First-principles data

Ti2GeSi3 (C222) by PBEsol → average volume per atom 14.3 Å³ per atom
AlWN2 (P-6m2), on the lattice of VWN2 by WC → density of states within about 0.4 eV of the Fermi energy 0.345 states/eV per atom
GaIn3Te4 (P3m1), (0001) in-plane biaxial strain of -3% by r2SCAN+D3(BJ) → m_e* 0.36 m0
wurtzite CdS (P63mc) by AM05 → calculated band gap 1.34 eV [measured: band gap = 2.4 eV (greenockite)]
AlGa2LuO6 (R3) by PBEsol → hole effective mass (harmonic mean over directions) 2.674 m0, G_H 84.40 GPa, Young's modulus (Voigt–Reuss–Hill average) 220.5 GPa, elastic modulus C11 348.7 GPa, elastic modulus C12 169.0 GPa
Al4Ni3Pt (R3) by PW91 (remark: doubtful) → density of states within about 0.2 eV of the Fermi energy 0.258 states/eV per atom
ReNi2Si (Fm-3m) by rSCAN (remark: doubtful) → largest local spin magnetic moment μ_spin 0.903 μB
CuAu-ordered GaInSb2 (P-4m2) by PBEsol → a 4.464 Å, c-axis lattice parameter 6.335 Å, crystallographic density D_x 5.631 g cm⁻³, average nearest-neighbor distance ⟨d_NN⟩ 2.707 Å